{"formula": "PdAu₂Zn₂", "sg": "R-3m", "case": "neutral point defect v(Au), pure-element reservoirs, 35-atom supercell", "xc": "r²SCAN+SOC", "remark": "doubtful: it includes the strain energy of another functional's geometry", "formation energy [eV]": 0.74}
{"formula": "MgTi₅Ni₆", "sg": "C2/m", "case": "point defect Nb(Ti) (site 2 of 3), substitution level 1/10", "xc": "DFT-PBEsol", "substitution energy [eV]": 0.49}
{"formula": "AuAl", "sg": "P4/nmm", "case": "(001) facet, 15.8 Å thin film", "measured": "bulk AuAl (phase not stated): band gap 0 eV (metallic, no gap)", "xc": "hybrid DFT (HSE06)", "calculated band gap [eV]": 0.00}
{"formula": "ordered Ti₀.₅Zr₁.₅Pd", "sg": "P4mm", "xc": "DFT (r2SCAN)", "lattice constant a [Å]": 3.265, "lattice constant c [Å]": 10.70, "density [g/cm³]": 7.775, "mean distance to the nearest neighbour [Å]": 2.846, "mean distance from Ti to its 14 nearest neighbours [Å]": 3.055}
{"formula": "NbNiAl₂", "sg": "P4/mmm", "case": "(110) facet, 8.0 Å thin film", "xc": "PET-OMat-S (machine-learned potential)", "surface energy [J/m2]": 1.74}
{"formula": "Ca₂YGa₆", "sg": "P6/mmm", "xc": "hybrid DFT (HSE06)", "remark": "doubtful: it includes the strain energy of another functional's geometry", "formation energy [eV/atom]": -0.55}
{"formula": "MgCd₃Zn₂S₆", "case": "(10-10) slab, ~12 Å slab cut parallel to the {11-20} planes of the hexagonal parent structure", "xc": "DFT (r2SCAN)", "ionization energy [eV]": 6.45}
{"formula": "Y₃MoC₃", "sg": "Cmcm", "case": "neutral point defect v(C) (site 2 of 2), pure-element reservoirs, 28-atom supercell", "xc": "DFT-PBEsol", "formation energy [eV]": 1.28}
{"formula": "ordered InP₀.₅As₀.₅", "sg": "R3m", "case": "point defect Si(P) (site 1 of 4), substitution level 1/12", "xc": "DFT (LDA)", "remark": "doubtful: it includes the strain energy of another functional's geometry", "substitution energy [eV]": 1.51}
{"formula": "ordered Zn₀.₅Hg₀.₅Se₀.₁₂₅S₀.₁₂₅Te₀.₇₅", "sg": "Cm", "xc": "DFT (r2SCAN)", "energy of mixing from Zn2Hg2SeTe3 and Zn2Hg2STe3 in the P3m1 structure [meV/atom]": -0.312}
{"formula": "Ti2Mo2N3", "sg": "I4/mmm", "case": "(100) surface, 4.2 Å film", "xc": "DFT (r2SCAN)", "surface energy [J/m2]": 1.75}
{"formula": "CoAu2Zn5", "sg": "I4/mmm", "case": "(100) surface, 3.9 Å film", "xc": "DFT (LDA)", "calculated band gap [eV]": 0.00}